Simulation summary

gallium antimonide GaSb [F-43m, no. 216], stretched along [211], otherwise unconstrained by r²SCAN -> length of the most stretched Ga–Sb bond at 22.5% tensile strain 3.185 angstrom